With DFT (r2SCAN), we obtain for Sc3InO (space group P63/mmc) an E_form of -1.60 eV/atom.

With DFT (r2SCAN), we obtain for Ti4GeC5 (space group P3m1) an E_form of -0.48 eV/atom.

Calculations on tetragonal Fe2Co3B2 (space group I4_1/amd, No. 141) with DFT (r2SCAN) yield an E_form of -0.10 eV/atom.

With DFT (r2SCAN), we obtain for hexagonal Hf5ZnB8 (space group P-6m2, No. 187) an E_form of -0.92 eV/atom.

Calculations on tetragonal Zr2CuAl8 (space group P4/mmm, No. 123) with DFT (PBEsol) yield an E_form of -0.36 eV/atom.

With r2SCAN+U, we obtain for RaLaFe2O5 (space group Pmma) an E_form of -2.55 eV/atom.

Calculations on L12 VCo3 with DFT (r2SCAN) yield an E_form of -0.04 eV/atom.

With r2SCAN+rVV10, we obtain for monoclinic B4C (boron carbide) (space group Cm, No. 8) an E_form of -0.13 eV/atom. In the lab, B4C (R-3m) shows a formation enthalpy of -71.13 kJ/mol (298 K).